compound & symmetry & theory & ΔEf [eV per atom] & experimental value \\
\hline
rhombohedral Ag1 Sc1 Se2 & R-3m & r2SCAN+rVV10 & -1.2 & - \\
Sr2HfGeO6 & R-3 & r²SCAN & -3.1 & - \\
hexagonal C1 Ca1 Ni2 & P6422 & r²SCAN & -0.1 & - \\
orthorhombic Cl3 Hg1 K1 & Pnma & r2SCAN+rVV10 & -1.5 & Cl3 Hg1 K1 (phase not stated): formation enthalpy = -671.1 kJ/mol \\
trigonal Bi2 Pb1 Rb2 Sr4 & P-3m1 & r²SCAN & -0.8 & - \\
Li15Sb2As3 & C2/m & r2SCANh & -0.8 & - \\
CrPt6Ge & I-42m & PBE & -0.2 & - \\
orthorhombic C1 Co1 O5 Sr2 & Ima2 & r²SCAN & -2.2 & - \\